formula, space group, functional, remark, result
orthorhombic Ag2ZnPbS2Te2, Fmm2, DFT (r2SCAN), without LO-TO splitting, highest zone-center phonon frequency 339 cm-1
trigonal LaYGa2In2, P-3m1, DFT-PBEsol, -, lowest optical phonon at the zone centre (negative if imaginary) 48.97 cm⁻¹
tetragonal Cu2ZnAsS4, I-42m, r²SCAN+SOC, -, density of states within about 0.2 eV of the Fermi level 0.376 states/eV per atom
Ag2MnSnSe4, I-42m, hybrid DFT (HSE06), -, computed band gap 0.80 eV